First-principles data

1. 211 MAX phase V₂AlC, under biaxial strain of -0.5% in the (11-20) plane: DFT (PBEsol) softest optical mode frequency at q = 0 (negative if unstable) 112.2 cm^-1
2. Fe6Al3VSi2 (Cmmm), +0.8% uniaxial strain along [001]: r2SCAN meta-GGA softest optical mode frequency at q = 0 (negative if unstable) 196.2 cm^-1
3. K₂TlInCl₈ (I-4, no. 82), under 2 GPa pressure: r2SCAN meta-GGA softest optical mode frequency at q = 0 (negative if unstable) 38.74 cm^-1, mean electronic dielectric constant ε_∞ 2.956, n_∞ (orientational average) 1.719, extraordinary minus ordinary refractive index -0.012
4. RhNi₂Al₃ (P-3m1, no. 164): DFT (PBEsol) softest optical mode frequency at q = 0 (negative if unstable) 140.3 cm^-1, basal-plane ρ_e-ph at 300 K 10.65 μΩ·cm, phonon resistivity ρ_ph parallel to c at T = 300 K 10.14 μΩ·cm, electron-phonon coupling constant λ 0.414, average distance an electron travels between collisions at 300 K 12.03 nm
5. Ca₂HgF₆ (Immm, no. 71), +2.4% (001) biaxial strain, out-of-plane dimension fixed: DFT (PBEsol) softest optical mode frequency at q = 0 (negative if unstable) 82.28 cm^-1, mean electronic dielectric constant ε_∞ 2.719, n_∞ (orientational average) 1.649
6. CdHgZnS₃ (P3m1, no. 156): DFT (PBEsol) softest optical mode frequency at q = 0 (negative if unstable) 26.29 cm^-1
7. NbOsP (F-43m, no. 216): r2SCAN meta-GGA softest optical mode frequency at q = 0 (negative if unstable) 233.9 cm^-1
8. Cs₂ZnTiTe₄ (I-42m, no. 121): DFT (PBEsol) softest optical mode frequency at q = 0 (negative if unstable) 36.66 cm^-1, mean electronic dielectric constant ε_∞ 7.159, n_∞ (orientational average) 2.676
9. Zr₃Nb₃N₄ (R32, no. 155): DFT (PBEsol) softest optical mode frequency at q = 0 (negative if unstable) 152.8 cm^-1, basal-plane ρ_e-ph at 300 K 94.63 μΩ·cm, phonon resistivity ρ_ph parallel to c at T = 300 K 135.5 μΩ·cm, electron-phonon coupling constant λ 0.813, average distance an electron travels between collisions at 300 K 1.893 nm
10. ordered TlI₀.₅Cl₀.₅ (Amm2, no. 38): DFT-LDA softest optical mode frequency at q = 0 (negative if unstable) 17.70 cm^-1
11. CuSnBi (P6₃mc, no. 186), under 2 GPa pressure: HSE06 hybrid DFT (remark: doubtful: it relaxed to a cell whose proportions differ from the given one's by over 8%) softest optical mode frequency at q = 0 (negative if unstable) 38.84 cm^-1
12. zinc-blende SiGe (F-43m), +3.6% uniaxial strain along [001], other dimensions held: HSE06 hybrid DFT softest optical mode frequency at q = 0 (negative if unstable) 407.1 cm^-1